DFT results

compound, space group, system, method, remark, result
polar orthorhombic HfO2, Pca21, "Si_Hf-O_i, charge +1, spin 1/2, about C1 symmetry, nucleus: O with 1 O at 1.31 Å, 1 Si at 1.81 Å and 1 Hf at 2.87 Å, part of the defect and with the most spin", DD-PBE0 on HSE06 geometries, the electron may be partly the host's own, "¹⁷O A_iso -50.3 MHz; axial component of the ¹⁷O hyperfine tensor, (A∥ − A_iso)/2 -99.2 MHz; ¹⁷O C_Q 13.1 MHz; N↑ − N↓ in the atom's Voronoi cell 0.547 electrons"
θ-Al2O3, C2/m, "Ga_Al-V_Al, charge -2, spin 1/2, on the Al site with 4 O at a mean 1.77 Å and the Al site with 4 O at a mean 1.77 Å, about C1 symmetry, nucleus: O with 4 Al at 1.80 to 2.07 Å, 2.62 Å from the atom with the most spin", HSE06, -, "¹⁷O A_iso -6.61 MHz; axial component of the ¹⁷O hyperfine tensor, (A∥ − A_iso)/2 -5.70 MHz; ¹⁷O C_Q -0.95 MHz; η_Q 0.76; N↑ − N↓ in the atom's Voronoi cell 0.030 electrons; N_s↑ − N_s↓ in the atom's PAW sphere 0.001 electrons"